## AcCN<sub>2</sub>F (P2<sub>1</sub>/m, No. 11), (010) face, 8.2 Å thick film
DFT-PBEsol results
electron affinity (EA): 1.2 eV

## GaAlSb2 (C222), neutral Sb vacancy (site 2 of 2), 24-atom cell, from the pure elements
SCAN+rVV10 results
remark: doubtful: it includes the strain energy of another functional's geometry
defect formation enthalpy ΔH<sub>f</sub>: 3.4 eV

## AlIn2Ga3PAs5 (R3)
r²SCANh results
median of the energy distribution of optical transitions: 4.643 eV

## Nb4Mo (I4/m), (101) surface, 8.8 Å film
HISS results
remark: doubtful: it includes the strain energy of another functional's geometry
surface energy γ: 2.9 J m-2

## Ti<sub>8</sub>AlC<sub>4</sub> (I4/m, No. 87), neutral vacancy on the titanium sublattice (V<sub>Ti</sub>) (site 2 of 2), supercell of 26 atoms
HSE12s results
average DOS within approximately ±0.4 eV of the Fermi level: 0.435 states/eV per atom

## Al<sub>2</sub>B<sub>6</sub>N<sub>5</sub>P<sub>3</sub> (P3m1, No. 156), substitutional selenium impurity at the phosphorus site (Se<sub>P</sub>) (site 1 of 3), doped with 16.7% selenium
DFT-PBEsol results
calculated occupied-unoccupied gap: 0.000 eV

## Y2Sc5GaN8 (C222), neutral N interstitial, 32-atom cell
HISS results
calculated occupied-unoccupied gap: 1.632 eV
total magnetic moment per cell: 1 Bohr magnetons

## AlZn<sub>15</sub>S<sub>10</sub>Te<sub>6</sub> (P1, No. 1)
DFT-PBEsol results
lattice constant a: 7.955 Å
unit-cell edge length b: 7.955 Å
c-axis length: 13.59 Å

## TaVO5 (P4/n)
DFT-r2SCAN results
formation energy per atom: -2.8 eV atom⁻¹

## MgSO<sub>4</sub> (I4<sub>1</sub>/amd, No. 141)
DFT-HSE06 results
calculated bandgap: 8.0 eV

## Nb<sub>2</sub>Co (I4/mcm, No. 140), (101) face, 7.7 Å thick film
HISS+SOC results
calculated bandgap: 0.0 eV

## Ca<sub>2</sub>Mg<sub>6</sub>Y (P6/mmm, No. 191), neutral vacancy on the magnesium sublattice (V<sub>Mg</sub>), supercell of 27 atoms
DFT-r2SCAN results
average DOS within approximately ±0.4 eV of the Fermi level: 0.792 states/eV per atom